rev-vdW-DF2 gives CH3CH2I on Ru(0001) precovered with 1.3 ethylbenzene molecules per nm² (1.59 nm² cell, PhEt: ethylbenzene) (remark: this method missed its lab check on clean surfaces) an adsorption energy E_ads (negative = bound) of -1.23 eV.